Calculated properties

## tetragonal Li3 P2 (I4/mmm)
DFT (r2SCAN) results
resistivity ρ at 300 K: 38.3 μΩ·cm

## TiP-type HfP (P63/mmc)
DFT (r2SCAN) results
resistivity ρ at 300 K: 28.2 μΩ·cm

## tetragonal Be2 Rb1 Sb2 (I4/mmm)
DFT (PBEsol) results
resistivity ρ at 300 K: 34.2 μΩ·cm

## tetragonal Au1 Pd4 Se2 Tl2 (P4/mmm)
DFT (r2SCAN) results
resistivity ρ at 300 K: 62.8 μΩ·cm